{"compound": "bare (010) surface of NiSi (space group Pnma, b < a and b < c)", "system": "surface Ni atom (bonded to 4 Si, and to O of the adsorbate; 0.1 Å above the adsorbate-free surface's top heavy atom) beside intact adsorbed HCOOH, coverage 0.89 per nm²", "method": "RPBE ΔSCF on r²SCAN+rVV10 geometries", "remark": "its lab check passed, but had no case like this; the thin slab distorts; the surface is metastable, as it has a lower form", "Ni 2p3/2 core-level shift with respect to the substrate line [eV]": -0.96}